formula, space group, system, measured, method, remark, result
Hf2MnFeIr2Al2, P-4m2, "V substituting for Mn, 1 in 4", -, r2SCAN, -, a-axis lattice constant 4.387 angstrom; c 6.374 angstrom; mean dopant–neighbour distance over the 8 closest atoms 2.744 angstrom; per-atom volume change ΔV/V0 -0.034 %
Y₂Pt₆P, "C2/m, no. 12", -, -, r2SCAN, -, a-axis lattice constant 9.665 angstrom; b-axis lattice constant 5.590 angstrom; c 6.006 angstrom; lattice parameter β (conventional cell) 103.5 °
Ga₅P₂AsSb₂, "C2, no. 5", "C substituting for P (CP) (site 1 of 2), 1 out of 6", -, r2SCAN, -, a-axis lattice constant 5.658 angstrom; b-axis lattice constant 28.98 angstrom; c 4.003 angstrom; mean dopant–neighbour distance over the 4 closest atoms 2.053 angstrom; per-atom volume change ΔV/V0 -3.239 %
Sn₄S₅SeTe₂, "Pm, no. 6", "Sb substituting for S (SbS) (site 3 of 5), 1 out of 10", -, r2SCAN+D3(BJ), -, a-axis lattice constant 6.565 angstrom; b-axis lattice constant 3.794 angstrom; c 12.65 angstrom; mean dopant–neighbour distance over the 3 closest atoms 2.841 angstrom; per-atom volume change ΔV/V0 2.352 %
Hf₂ZrIrN, "Cmcm, no. 63", "Pb substituting for Ir (PbIr), 1 out of 6", -, r2SCAN, -, a-axis lattice constant 3.307 angstrom; b-axis lattice constant 11.47 angstrom; c 8.866 angstrom; mean dopant–neighbour distance over the 6 closest atoms 2.908 angstrom; per-atom volume change ΔV/V0 1.748 %
MgZn₃Te₄, "Amm2, no. 38", -, -, r2SCAN, -, a-axis lattice constant 4.377 angstrom; b-axis lattice constant 8.780 angstrom; c 12.43 angstrom
Ag2HgSnS2Te2, C2, "Se substituting for S, 1 in 8", -, r2SCAN, -, a-axis lattice constant 13.79 angstrom; b-axis lattice constant 6.109 angstrom; c 6.110 angstrom; mean dopant–neighbour distance over the 4 closest atoms 2.650 angstrom; per-atom volume change ΔV/V0 0.839 %
Cd₄Zn₄S₅Te₃, "P3m1, no. 156", "Se substituting for S (SeS) (site 5 of 5), 1 out of 15", -, r2SCAN, -, a-axis lattice constant 4.176 angstrom; c 27.45 angstrom; mean dopant–neighbour distance over the 4 closest atoms 2.597 angstrom; per-atom volume change ΔV/V0 0.521 %
half-Heusler TiNiGe, "F4̄3m, no. 216", -, "TiNiGe (NiTiSi type, Pnma): density 7.11 g/cm³ (293 K, X-ray density, X-ray diffraction)", HSE06, -, a-axis lattice constant 5.604 angstrom; ρ 6.763 g/cm³; average nearest-neighbor distance ⟨dNN⟩ 2.427 angstrom; Ni–neighbour distance averaged over the 8 closest atoms 2.427 angstrom
Sr₃Pd₄Sn₇, "P1̄, no. 2", "Ag substituting for Pd (AgPd) (5-fold site), 1 out of 8", -, r2SCAN, -, a-axis lattice constant 4.611 angstrom; b-axis lattice constant 8.977 angstrom; c 9.190 angstrom; mean dopant–neighbour distance over the 5 closest atoms 2.844 angstrom; per-atom volume change ΔV/V0 0.969 %
Rh₄CuZnGa₂, "P4/mmm, no. 123", "Sn substituting for Ga (SnGa) (site 2 of 2), 1 out of 8", -, r2SCAN, -, a-axis lattice constant 4.229 angstrom; c 5.991 angstrom; mean dopant–neighbour distance over the 8 closest atoms 2.639 angstrom; per-atom volume change ΔV/V0 1.474 %
SrMg₂CrN₄, "Pmn2₁, no. 31", "O substituting for N (ON) (site 1 of 3), 1 out of 16", -, HSE06, -, a-axis lattice constant 7.212 angstrom; b-axis lattice constant 5.578 angstrom; c 5.392 angstrom; mean nearest-neighbor distance dNN of the dopant site 1.901 angstrom; per-atom volume change ΔV/V0 0.092 %
1T-VSe₂, "P3̄m1, no. 164", "Te substituting for Se (Te_Se), 1 out of 18", -, rVV10, -, a-axis lattice constant 3.438 angstrom; c 6.141 angstrom; mean dopant–neighbour distance over the 3 closest atoms 2.788 angstrom; per-atom volume change ΔV/V0 0.648 %
MgNi₂As, "Cmcm, no. 63", -, -, r2SCAN, -, a-axis lattice constant 3.500 angstrom; b-axis lattice constant 9.585 angstrom; c 6.582 angstrom; ρ 6.515 g/cm³; average nearest-neighbor distance ⟨dNN⟩ 2.407 angstrom; shortest interatomic contact 2.318 angstrom
YSc₆InN₈, "R3m, no. 160", -, -, r2SCAN, -, a-axis lattice constant 3.237 angstrom; c 63.13 angstrom
In₇Sn₃, "P6₃mc, no. 186", "Hg substituting for In (HgIn) (6-fold site), 1 out of 28", -, PBEsol, -, a-axis lattice constant 10.23 angstrom; c 5.869 angstrom; mean dopant–neighbour distance over the 6 closest atoms 2.940 angstrom; per-atom volume change ΔV/V0 -0.423 %
Sn₃Sb₂Se₆, "P3̄1m, no. 162", -, -, PBEsol, -, a-axis lattice constant 6.976 angstrom; c 7.286 angstrom; ρ 5.806 g/cm³; average nearest-neighbor distance ⟨dNN⟩ 2.907 angstrom; shortest interatomic contact 2.883 angstrom
Ta₅B₂P, "Fmmm, no. 69", "Co substituting for Ta (CoTa) (4-fold site), 1 out of 20", -, r2SCAN, -, a-axis lattice constant 8.636 angstrom; b-axis lattice constant 8.646 angstrom; c 11.49 angstrom; mean dopant–neighbour distance over the 4 closest atoms 2.425 angstrom; per-atom volume change ΔV/V0 -1.649 %
D022 NbAl₃, -, -, "a = 3.845, c = 8.601 Å (D0_22)", PBEsol, -, a-axis lattice constant 3.824 angstrom; c 8.567 angstrom
CaZrN₂, "R3̄m, no. 166", -, -, r2SCAN, -, a-axis lattice constant 3.310 angstrom; c 16.79 angstrom
Cu₃SbSe₄, "Pmn2₁, no. 31", "Bi substituting for Se (BiSe) (site 1 of 3), 1 out of 16", -, r2SCAN, -, a-axis lattice constant 7.913 angstrom; b-axis lattice constant 6.888 angstrom; c 6.739 angstrom; mean dopant–neighbour distance over the 4 closest atoms 2.737 angstrom; per-atom volume change ΔV/V0 1.450 %
Cu3V2O8, P21/c, "Fe substituting for Cu (site 2 of 2), 1 in 6", -, r2SCAN, not the ground state, a-axis lattice constant 6.277 angstrom; b-axis lattice constant 7.959 angstrom; c 6.417 angstrom; mean dopant–neighbour distance over the 4 closest atoms 1.941 angstrom; per-atom volume change ΔV/V0 0.415 %
Ti₅Si₃, "I4/mcm, no. 140", -, -, r2SCAN, -, a-axis lattice constant 6.539 angstrom; c 11.45 angstrom
Ta₂Te₃, -, "S substituting for Te (STe) (site 2 of 3) in a sheet, 1 out of 18", -, r2SCAN, -, a-axis lattice constant 3.494 angstrom; b-axis lattice constant 20.59 angstrom; vertical distance between the top and bottom atoms 4.876 angstrom; mean dopant–neighbour distance over the 3 closest atoms 2.451 angstrom; ΔA_atom/A_atom 0.083 %